Computed values

formula, symmetry, system, theory, result
Ba2Ca2IBr7, Cm, on the lattice of Sr2Ca2IBr7, r²SCAN+D3(BJ), mean distance to the nearest neighbour 2.945 Å; mean distance from the Ba site to its 6 nearest neighbours 3.174 Å
Zr2MoCu, P4/mmm, on the lattice of Zr2MoAu, r2SCAN, mean distance to the nearest neighbour 2.907 Å; mean distance from the Cu site to its 14 nearest neighbours 3.133 Å
CsMgBr3, P63/mmc, on the lattice of CsMgCl3, r2SCAN, mean distance to the nearest neighbour 2.818 Å; mean distance from the Br site to its 2 nearest neighbours 2.612 Å
BaBeGeO4, Cm, on the lattice of BaBeSiO4, r2SCAN, mean distance to the nearest neighbour 1.760 Å; mean distance from the Ge site to its 4 nearest neighbours 1.735 Å
ordered GaP0.5Sb0.5, Pmc2_1, on the lattice of Al2PSb, HSE06, mean distance to the nearest neighbour 2.452 Å; mean distance from the Ga site to its 4 nearest neighbours 2.521 Å
In2Ga4PSb5, P3m1, on the lattice of In2Ga4PAs5, r2SCAN, mean distance to the nearest neighbour 2.459 Å; mean distance from the Sb site to its 4 nearest neighbours 2.526 Å
Sn7Se2Te5, C2/m, +1.5% shear strain between [100] and [010], r2SCAN, mean distance to the nearest neighbour 3.055 Å; shortest distance from Se to its first shell of neighbours 2.996 Å; longest distance from Se to its first shell of neighbours 3.213 Å
TiRuTe, F-43m, on the lattice of ZrRuTe, r2SCAN, mean distance to the nearest neighbour 2.725 Å; mean distance from the Ti site to its 4 nearest neighbours 2.725 Å